DFT results

* Al₄GeO₈(001) surface (space group C2/m, no. 12), 15.2 Å thick film: SevenNet-l3i5 (machine-learned potential) surface energy σ 1.37 J/m^2
* CrB-type strontium monosilicide(001) surface, 4.1 Å thick film: PET-OMAD-S (machine-learned potential) surface energy σ 0.70 J/m^2